Computed values

When Mn12LaBe in Fm-3c, cubic is calculated with PBE, the lattice parameter a is 11.13 Å.

In experiments on SiC (cubic, F-43m), the smallest direct gap is 6.0 eV (300 K). When 4H-silicon carbide in P63mc, hexagonal is calculated with HSE06@PBE, the calculated lowest direct band-gap energy E_dir is 4.420 eV.

When ordered PbHf0.5Ti0.5O3 in Pmm2, orthorhombic is calculated with PBEsol (remark: doubtful), the average electron effective mass is 1.02 m_0.

In experiments on ZnS (zincblende, F-43m), the formation enthalpy is -206 kJ/mol (298.15 K). When 4H-zinc sulphide (P63mc configuration 2 prior to optimization) is calculated with PBEsol, the formation energy is -0.8 eV/atom.